compound & symmetry & system & functional & result \\
\hline
triclinic Pb$_2$BiNbO$_6$ & P$\bar{1}$, no. 2 & in the unit cell of Ba$_2$BiNbO$_6$ & HSE06 & theoretical band gap E$_g$ 2.85 eV \\
trigonal GeC & P3m1, no. 156 & (0001) plane strained biaxially by -2% & r²SCAN+rVV10 & (0001) out-of-plane strain 0.325 % \\